Computed values

When UMgSr<sub>2</sub>O<sub>6</sub> (1 1 0) (space group P2<sub>1</sub>/c, No. 14) is calculated with r²SCAN, the surface energy γ is 1.14 J m⁻².

When ZrAu3 (space group Pmmn) is calculated with r²SCAN, the V/N is 18.3 Å³/atom.

We ran r²SCAN on HfScSi<sub>2</sub> (1 1 0) (space group Amm2, No. 38) and found that its surface energy γ is 1.51 J m⁻².

We ran r²SCAN on Co<sub>4</sub>Ca<sub>3</sub>Si<sub>4</sub> (space group I-43m, No. 217) and found that its B<sub>0</sub> is 113 GPa.

We ran PBE0 on ZrPbO<sub>4</sub> (space group P2/c, No. 13) and found that its calculated energy gap is 4.21 eV.

When SnHgAg<sub>2</sub>TeSe<sub>3</sub> (space group Cm, No. 8) is calculated with r2SCAN+rVV10, the ΔE<sub>f</sub> is -0.23 eV atom⁻¹.

We ran Boltzmann equation in r2SCAN+U on clinopyroxene CoSrGe<sub>2</sub>O<sub>6</sub> (remark: without scattering by spins) and found that its lattice thermal conductivity anisotropy κ<sub>max</sub>/κ<sub>min</sub> at room temperature (r2SCAN+U, BTE) is 1.36, its minimum over directions of the lattice thermal conductivity κ<sub>l</sub> at room temperature from Boltzmann transport using r2SCAN with a Hubbard U correction is 4.17 W m⁻¹ K⁻¹ and its mean phonon thermal conductivity κ<sub>ph</sub> at room temperature calculated using r2SCAN with a Hubbard U correction is 4.92 W m⁻¹ K⁻¹.

When SnHf<sub>3</sub>O<sub>8</sub> (space group P2, No. 3) is calculated with at 1064 nm, r2SCAN carried to HSE06's gap by Miller's rule, the d<sub>max</sub> at 1064 nm for E(2ω) ∥ E(ω) is 0.36 pm/V, the Kurtz–Perry effective NLO coefficient d<sub>KP</sub> at a fundamental wavelength of 1064 nm is 0.26 pm/V and the phase-matched second-harmonic figure of merit d_eff²/n³ at a fundamental wavelength of 1064 nm is 0.01 pm²/V².

We ran r2SCAN+rVV10 on Ga<sub>3</sub>CuAs<sub>2</sub>Te<sub>2</sub> (space group P-4m2, No. 115) and found that its magnetic moment per atom is 0.00 μB per atom.

When DyCo4B (space group P6/mmm) is calculated with r²SCAN, the B<sub>0</sub> is 169 GPa.

We ran r²SCAN on Co<sub>5</sub>Ti<sub>4</sub>Mg (space group P4/mmm, No. 123) and found that its modulus of rigidity (G) is 86 GPa and its Young's modulus E is 212 GPa.

When cubic ZrBaO<sub>3</sub> (space group Pm-3m, No. 221) is calculated with G₀W₀@r2SCAN (with r2SCAN's spin-orbit coupling added), the calculated minimum direct band gap (G0W0+SOC) is 5.42 eV and the calculated offset of the smallest direct gap above the band gap in G0W0 with SOC is 0.27 eV.